Calculations on Hf3Te2 (I4/mmm, #139) with r²SCAN+rVV10 yield a G-modulus of 38 GPa and an E of 94 GPa.
Calculations on a (01-12) slab of Cs6BaBr8 (R-3, #148) with r²SCAN+rVV10 yield a surface energy per unit area of 0.2 J/m^2.
With HSE06, we obtain for TbMg4O(BO3)3 (Cm, #8) (remark: 4f levels left out) a calculated smallest direct band-gap energy Eg,dir of 5.89 eV.
Calculations on the (100) surface of OsSi (Pm-3m) with r²SCAN yield a surface energy per unit area of 2.0 J/m^2.
Calculations on the (31-1) surface of Mn3Pd7 (C2/m) with r²SCAN yield a surface energy per unit area of 1.8 J/m^2.
Calculations on CeThCN (P4/mmm, #123) with r²SCAN yield a ρ of 9.19 g/cc, an E_hull (compound itself excluded from the hull) of 29 meV atom⁻¹, an atomisation energy per atom of 6.61 eV/atom and a D(EF) of 0.83 per eV per atom.
Calculations on a (01-15) slab of Sm2Co5Ga2 (R-3m, #166) with r²SCAN yield a surface energy per unit area of 1.6 J/m^2.
Calculations on Cr7ReN16 (P-6m2, #187) with r²SCAN (remark: the magnetic order is undecided) yield a largest local moment of 0.82 μB, a magnetization of 0.06 T and a min(E_non-FM) − EFM of -9 meV per magnetic atom.
Calculations on Cs4SrSn3Se9 (R3, #146) with r²SCAN+rVV10 yield a calculated VBM–CBM gap of 2.1 eV.
Calculations on Ta6AlSb (Pm-3) with r²SCAN yield a G-modulus of 52 GPa and an E of 143 GPa.
Calculations on the (131) surface of CaMg3Cu (Cmmm) with r²SCAN yield a work function of 3.5 eV.
With r²SCAN+rVV10, we obtain for ordered Hf0.5Ti0.5C (R-3m, #166) a ρ of 9.22 g/cc, an E_hull (compound itself excluded from the hull) of 46 meV atom⁻¹, an atomisation energy per atom of 7.78 eV/atom and a D(EF) of 0.12 per eV per atom.